Computed values

Crystal, Symmetry, Functional, Result
C4H10N2O10Zn, #15, r2SCAN+rVV10, "electrons per atom (filled shells, N 2p) 1.8; band centre from the valence band top (filled shells, N 2p) -7.82 eV; electrons per atom (filled shells, H 1s) 0.6; band centre from the valence band top (filled shells, H 1s) -5.26 eV; electrons per atom (filled shells, Zn 3d) 10; band centre from the valence band top (filled shells, Zn 3d) -4.02 eV"
AmV2O5, #59, r2SCAN+U, formation energy -2.77 eV per atom
As2S3, #166, r2SCAN+rVV10, electron density of states mass 0.52 m_e; effective density of conduction states at 300 K 9.4e+18 per cm³; distance to the next conduction band 0.18 eV; hole mass 0.56 m_e; hole density of states mass 2.5 m_e; effective density of valence states at 300 K 9.7e+19 per cm³
Cs2MnP2Se6, P21/c, r2SCAN+rVV10, elastic constant (C11) 63.3 GPa; elastic constant (C12) 6.5 GPa; elastic constant (C13) 6.4 GPa; elastic constant (C22) 32.8 GPa; elastic constant (C23) 12.6 GPa; elastic constant (C33) 29.1 GPa